Simulation summary

Compound & Symmetry & experimental value & Functional & Remark & Result \\
\hline
trigonal SrMoAsO6 & P312 & - & r2SCAN meta-GGA & - & theoretical density 4.880 g/cm3; mean nearest-neighbor separation 1.949 Å; a-axis length 5.123 Å; length of lattice vector c 5.307 Å; average Sr-site bond length (6 nearest neighbors) 2.562 Å \\
SrHfO3 & R-3c & SrHfO3 (orthorhombic perovskite, Pnma): density 7.6 g/cm³ & DFT (PBEsol) & - & theoretical density 7.707 g/cm3; mean nearest-neighbor separation 2.160 Å; a-axis length 5.779 Å; length of lattice vector c 14.04 Å; average Sr-site bond length (6 nearest neighbors) 2.702 Å \\
orthorhombic Ba2CuPdSn6 & Amm2 & - & r2SCAN meta-GGA & - & theoretical density 7.083 g/cm3; mean nearest-neighbor separation 2.866 Å; a-axis length 6.985 Å; lattice constant b 6.988 Å; length of lattice vector c 11.11 Å; average bond length from Pd to its 5 closest atoms 2.704 Å \\
Mo2CuAl & I4/mmm & - & r2SCAN meta-GGA & - & theoretical density 8.148 g/cm3; mean nearest-neighbor separation 2.614 Å; a-axis length 3.697 Å; length of lattice vector c 8.422 Å; average Mo-site bond length (12 nearest neighbors) 2.739 Å \\
rhombohedral CdAlF6 & R-3 & - & r2SCAN meta-GGA & doubtful & theoretical density 4.223 g/cm3; a-axis length 5.005 Å; length of lattice vector c 13.78 Å \\
orthorhombic Sr3GeO & Imma & - & r2SCAN meta-GGA & - & theoretical density 4.539 g/cm3; mean nearest-neighbor separation 2.673 Å; a-axis length 7.119 Å; lattice constant b 10.10 Å; length of lattice vector c 7.157 Å; average Sr-site bond length (2 nearest neighbors) 2.551 Å \\
trigonal Cu2Ag & P-3m1 & - & r2SCAN meta-GGA & - & theoretical density 9.645 g/cm3; mean nearest-neighbor separation 2.558 Å; a-axis length 4.222 Å; length of lattice vector c 5.240 Å; average Ag-site bond length (14 nearest neighbors) 2.774 Å \\
tetragonal BePbCd2S4 & I-42m & - & HSE06 hybrid DFT & - & theoretical density 4.979 g/cm3; mean nearest-neighbor separation 2.323 Å; a-axis length 6.023 Å; length of lattice vector c 10.47 Å; average bond length from Cd to its 4 closest atoms 2.557 Å \\
trigonal ReVS3Se & P3m1 & - & r²SCAN+D3(BJ) & - & theoretical density 6.548 g/cm3; mean nearest-neighbor separation 2.381 Å; a-axis length 3.196 Å; length of lattice vector c 11.82 Å; average Re-site bond length (6 nearest neighbors) 2.444 Å \\
hexagonal CsZnP & P-6m2 & - & r2SCAN meta-GGA & - & theoretical density 4.492 g/cm3; mean nearest-neighbor separation 2.828 Å; a-axis length 4.095 Å; length of lattice vector c 5.836 Å; average Cs-site bond length (12 nearest neighbors) 3.756 Å \\
trigonal zinc telluride & P3m1 & ZnTe (zincblende, F-43m): density 5.636 g/cm³ & HSE06 hybrid DFT & - & theoretical density 5.522 g/cm3; mean nearest-neighbor separation 2.660 Å; a-axis length 4.344 Å; length of lattice vector c 35.52 Å; average Te-site bond length (4 nearest neighbors) 2.661 Å \\
tetragonal TiTa2Mn3 & P4/mmm & - & r2SCAN meta-GGA & - & theoretical density 11.52 g/cm3; mean nearest-neighbor separation 2.611 Å; a-axis length 3.025 Å; length of lattice vector c 9.050 Å; average Ta-site bond length (8 nearest neighbors) 2.620 Å \\
rhombohedral scandium aluminate & R32 & ScAlO3 (perovskite, Pnma): density 4.28 g/cm³ & r2SCAN meta-GGA & - & theoretical density 3.959 g/cm3; mean nearest-neighbor separation 1.954 Å; a-axis length 5.067 Å; length of lattice vector c 13.57 Å; average Sc-site bond length (6 nearest neighbors) 2.108 Å \\
Zr2Si & P-62m & Zr2Si (C16, I4/mcm): density 5.96 g/cm³ (calculated from X-ray cell) & r2SCAN meta-GGA & - & theoretical density 5.875 g/cm3; mean nearest-neighbor separation 2.787 Å; a-axis length 7.380 Å; length of lattice vector c 3.785 Å; avg. 1NN shell distance (Zr site) 2.990 Å \\
orthorhombic Y2MnRu3Si4 & C222 & - & r2SCAN meta-GGA & - & theoretical density 6.527 g/cm3; mean nearest-neighbor separation 2.513 Å; a-axis length 5.778 Å; lattice constant b 9.883 Å; length of lattice vector c 5.777 Å; average bond length from Mn to its 4 closest atoms 2.422 Å \\
K2PI5 & I4mm & - & r2SCAN meta-GGA & - & theoretical density 3.533 g/cm3; mean nearest-neighbor separation 2.986 Å; a-axis length 8.450 Å; length of lattice vector c 9.789 Å; avg. 1NN shell distance (I site) 2.745 Å \\
Mg2Cd4S5Se & Pmm2 & - & HSE06 hybrid DFT & - & theoretical density 5.124 g/cm3; mean nearest-neighbor separation 2.665 Å; a-axis length 3.829 Å; lattice constant b 5.418 Å; length of lattice vector c 11.52 Å; average Cd-site bond length (6 nearest neighbors) 2.730 Å \\
orthorhombic RbNaLiH3 & Imm2 & - & r2SCAN meta-GGA & - & theoretical density 2.061 g/cm3; mean nearest-neighbor separation 2.221 Å; average bond length from Na to its 5 closest atoms 2.249 Å; average bond length from Li to its 5 closest atoms 2.116 Å \\
ZrTiMoLi & F-43m & - & r2SCAN meta-GGA & - & theoretical density 5.922 g/cm3; mean nearest-neighbor separation 2.804 Å; a-axis length 6.475 Å; average Li-site bond length (8 nearest neighbors) 2.804 Å \\
tetragonal molybdenum diboride & I41/amd & MoB2 (hexagonal, P6/mmm): density 7.8 g/cm³ & r2SCAN meta-GGA & - & theoretical density 7.506 g/cm3; mean nearest-neighbor separation 1.976 Å; a-axis length 3.104 Å; length of lattice vector c 10.80 Å; average Mo-site bond length (12 nearest neighbors) 2.374 Å \\
tetragonal Mg4La2AlInO2 & I4/mmm & - & r2SCAN meta-GGA & - & theoretical density 4.438 g/cm3; mean nearest-neighbor separation 2.514 Å; a-axis length 6.496 Å; length of lattice vector c 9.733 Å; average Mg-site bond length (2 nearest neighbors) 2.297 Å \\
trigonal KAg3Se2 & P-3m1 & - & r2SCAN meta-GGA & - & theoretical density 4.834 g/cm3; mean nearest-neighbor separation 2.687 Å; a-axis length 5.787 Å; length of lattice vector c 6.168 Å; average K-site bond length (6 nearest neighbors) 3.551 Å \\
tetragonal Hf2TaRu & P4/mmm & - & r2SCAN meta-GGA & - & theoretical density 14.40 g/cm3; mean nearest-neighbor separation 2.841 Å; a-axis length 3.224 Å; length of lattice vector c 7.092 Å; average Ta-site bond length (8 nearest neighbors) 2.990 Å \\
hexagonal ZnRh3 & P-6m2 & - & r2SCAN meta-GGA & - & theoretical density 11.37 g/cm3; mean nearest-neighbor separation 2.637 Å; a-axis length 2.714 Å; length of lattice vector c 8.560 Å; average Zn-site bond length (12 nearest neighbors) 2.668 Å \\